{"compound": "tetragonal Hf6Ga2C", "space_group": "No. 123", "method": "AM05", "remark": "doubtful: it includes the strain energy of another functional's geometry", "formation energy from the elements [eV per atom]": -0.4}
{"compound": "tetragonal TiCu2Al", "space_group": "No. 123", "method": "RPA@PBEsol", "remark": "doubtful: it includes the strain energy of another functional's geometry", "formation energy from the elements [eV per atom]": -0.2}
{"compound": "LiNbSe3", "space_group": "R-3", "method": "vdW-DF-C09", "wavenumber of the lowest-lying optical phonon at the Brillouin zone centre (negative if imaginary) [cm^-1]": 75.25}
{"compound": "tetragonal Li8Sn", "space_group": "No. 139", "method": "r2SCAN+rVV10", "calculated band gap [eV]": 0.0}